RPBE gives diffusion of the Si self-interstitial along the coincidence interface of tetragonal MoSi2(110) with bcc Ta(110) (matched at 3:7 surface cells, rotated by 24.7°, Ta strained by 1.4% and -3.1%) (remark: the same calculation in r2SCAN missed its lab check; an idealized interface) an E_segr vs the same defect in bulk MoSi2 (<0 = bound) of -3.47 eV. HSE06 ΔSCF on r2SCAN+rVV10 geometries predicts that an N atom (bonded to 2 C and Zr; one of 3 alike) of intact adsorbed Zr(NMe2)4 on a-SiO2 with OH coverage of 4.1 nm⁻² (coverage 0.69 per nm²) (remark: not checked against measurements; one small patch, and a learned potential made the glass; the surface is metastable, as it has a lower form; at best metastable, as a reacted form is lower) has a N 1s core-level shift relative to N bonded to 2 C and Zr in gas-phase Zr(NMe2)4 of -0.06 eV. harmonic transition-state theory on optB88-vdW//rev-vdW-DF2 predicts that SiHN(CH3)2* dissociation to SiN(CH3)2* + H* at the (111) surface of molybdenum (remark: the same calculation in rev-vdW-DF2 missed its lab check on barriers) has a log10(k_1/s⁻¹), forward step, T = 200 °C of 11.5, a log10(k_1/s⁻¹), forward step, T = 300 °C of 11.8, a log10(k_1/s⁻¹), forward step, T = 400 °C of 12.0 and a log10 of the reverse reaction rate per site in s⁻¹ at unit coverages and 300 °C of 8.8. r²SCAN gives an isolated [100] wire in vacuum, 0.85 nm in diameter, of CoSi2 (cobalt silicide) (Fm-3m) (24 atoms per repeat, as Co8Si16, 300 K, current along the wire) (remark: not checked against measurements; magnetic here, unlike the bulk, perhaps spuriously; functionals differ widely on its moments; very sensitive to the Fermi level; a lower magnetic state may have been missed) a conductance in the ballistic limit of 1.46 G₀, a ballistic conductance per unit cross-sectional area of 0.201 ×10¹⁵ S/m², a specific ballistic conductance (G/A) divided by its bulk value of 0.253, a conductivity relative to bulk at the same constant relaxation time of 0.0855 and a G↑/(G↑ + G↓) in the ballistic limit (↑ = majority spin) of 48 %. PBEsol gives CaPd2P2 (I4/mmm) (r2SCAN structure) a (ρ₀λ)_a, constant mean free path of 16.2 ×10⁻¹⁶ Ω m², a resistivity–mean free path product for transport along c, constant-λ approximation of 9.54 ×10⁻¹⁶ Ω m² and a ρ·λ (constant-MFP model, with ρ taken as 3/Tr σ) of 13.1 ×10⁻¹⁶ Ω m². ωB97X-D3(BJ) predicts that gaseous ZrCp2Me2 (name: bis(cyclopentadienyl)dimethylzirconium) has a Hirshfeld atomic charge of Zr of 0.49 e, a net charge on each Cp ligand from Hirshfeld population analysis of -0.02 e and a Hirshfeld charge per methyl ligand of -0.23 e. r2SCAN with half a core hole gives an O atom (neighbours In at 2.04 Å (which has 5 O), In at 2.08 Å (5 O), In at 2.15 Å (6 O)) in amorphous In-Ga-Zn-O (In:Ga:Zn = 4:2:3) (defect-free, quenched sample 3, rearranged to a lower form, 1 eV broadening, energy scale calibrated to ZnO's measured peak) (remark: not checked against measurements; a learned potential made the glass) an O K-edge σ_abs at peak 1 of 2 of 1.07 Mb and an oxygen K-edge photoabsorption cross section at peak 2 of 2 of 0.97 Mb. transition-state theory on rev-vdW-DF2//r2SCAN+rVV10 gives the reaction AlMe3 → AlMe2* + Me* (AlMe3 = trimethylaluminium) at a full inhibitor layer of (dimethylamino)trimethylsilane (bound by SiMe3(NMe2) → SiC5H14N* + ½ H2; 2.0 per nm²) on clean (110) facet of W (1.48 nm² cell, gas at 10 Pa) (remark: not checked against measurements; with estimated vibrations) a log10 of the site-normalised forward rate (s⁻¹) at 250 °C, reverse step neglected of 4.4.